Calculated properties

| compound | space group | theory | result |
|---|---|---|---|
| cubic FeCo7 | Im-3m | r2SCAN | modulus of rigidity 105 GPa; elastic modulus (E) 268 GPa |
| monoclinic Pd3PtCu6 | P2_1/m | r2SCAN | formation energy -0.12 eV/atom |
| Li2SbF5 | Cm | r2SCAN | formation energy -2.81 eV/atom |
| tetragonal Ca2GeSiN4 | I-42m | r2SCAN | volume per atom 13.1 Å^3/atom |